First-principles data

Formula; Case; Method; Remark; Bader charge on O in the ground state [e]; Final-state Bader charge of O, including the core-hole charge [e]; Extra electrons in the adsorbate's Bader volumes with the core hole relative to the ground state (overestimate of charge transfer)
(001) facet of monoclinic-phase HfO2, fluorinated to 7.6 bridging F per nm²; "O atom (bonded to H and C, and to Hf of the surface; donating an H bond to O) of intact adsorbed EtOH, at a coverage of 0.95/nm²"; r²SCAN on r²SCAN+rVV10 geometries; "one of several forms of this termination; the surface is metastable, as it has a lower form"; -1.25; -0.80; 0.17